DFT results

With DFT-PBEsol, we obtain for HfO2 in P3121 (+4.5% shear strain between [11-20] and [1-100]) an energy difference ΔE with respect to the unstrained lattice of 2.412 meV per atom and a shear stress component of 0.706 GPa.
Calculations on cubic Mg3CdO4 in Pm-3m, cubic (-0.5% biaxial strain in the (111) plane) with AM05 yield an energy difference ΔE with respect to the unstrained lattice of 0.607 meV per atom and a mean in-plane stress (negative in compression) of -1.618 GPa.
With SevenNet-0+D3(BJ) (machine-learned potential), we obtain for Zn2SSe in P-4m2 (-2.4% biaxial strain in the (001) plane, other dimensions held) an energy difference ΔE with respect to the unstrained lattice of 11.79 meV per atom and a mean in-plane stress (negative in compression) of -3.939 GPa.
With SevenNet-0 (machine-learned potential), we obtain for monoclinic YSc6InN8 in C2/m, monoclinic (+2.4% uniaxial strain along [001]) an energy difference ΔE with respect to the unstrained lattice of 4.483 meV per atom and a uniaxial stress (tension positive) of 4.828 GPa.